Calculated properties

ordered Sn0.5Ge0.5F2 [P2_1, No. 4], two-dimensional crystal, 2 monolayers; HSEsol; computed Eg: 4.9 eV
RuNiSi4 [C2/m], (100) surface, 18.6 Å film; DFT-PBE; average DOS within approximately ±0.2 eV of the Fermi level: 0.313 states/eV per atom
vanadium tantalum carbide (VTaC2) [R-3m, No. 166]; DFT-r2SCAN; average DOS within approximately ±0.4 eV of the Fermi level: 0.418 states/eV per atom
barium iron phosphide (BaFe2P2) [I4/mmm, No. 139]; DFT (LDA); average DOS within approximately ±0.2 eV of the Fermi level: 0.495 states/eV per atom